Computed values

When SrGeN2 [I-42d] is calculated with r2SCAN shifted to the HSE06 gap, the static index of refraction (electronic only) is 2.23, the electronic dielectric constant is 4.98, the refractive index at a wavelength of 589 nm is 2.30, the birefringence Δn at long wavelengths is 0.110, the birefringence at 589 nm is 0.115 and the reciprocal dispersive power is 25.
When Ce2NpTaN6 [P21/c] is calculated with r²SCAN, the atomic volume is 13.5 Å³ per atom.
We ran r²SCAN on NdCoGe3 [I4mm] and found that its σ_abs/V for a small spherical nanoparticle in water at λ = 400–700 nm is 12 μm²/μm³ and its σ_abs/V for a small spherical nanoparticle in water at λ = 700–1350 nm is 3.4 μm²/μm³.
When C10H17N3O6 [P-1] is calculated with r2SCAN+rVV10, the m*_DOS (electrons) is 7.5 m_e, the effective density of states in the conduction band at 300 K is 5.2e+20 per cm³, the CB1–CB2 separation is 0.03 eV, the mh* is 5.1 m_e, the hole density-of-states effective mass is 7.5 m_e and the effective valence band density of states (300 K) is 5.2e+20 per cm³.
When Mg2Rh5CuSi2 [P4/mbm] is calculated with r²SCAN, the N(EF) is 0.40 per eV per atom.
When Pr5Ru3Al2 [I213] is calculated with r²SCAN (remark: metallic, and in good metals electrons carry most of the heat), the bulk/shear modulus ratio is 2.49, the longitudinal elastic wave velocity (vl) is 4.05 km/s, the shear sound velocity is 2.07 km/s, the vm is 2.32 km/s, the Debye temperature (ΘD) is 238 K and the κ_min is 0.54 W/m-K.
When La2BiTe [I41/amd] is calculated with r2SCAN+rVV10 (remark: metallic, and in good metals electrons carry most of the heat), the bulk/shear modulus ratio is 1.88, the longitudinal elastic wave velocity (vl) is 3.66 km/s, the shear sound velocity is 2.04 km/s, the vm is 2.27 km/s, the Debye temperature (ΘD) is 207 K and the κ_min is 0.40 W/m-K.
When BaSrPdAu [Amm2] is calculated with r²SCAN, the ε1 at 633 nm is -2.8 and the imaginary part of the dielectric constant at a wavelength of 633 nm is 11.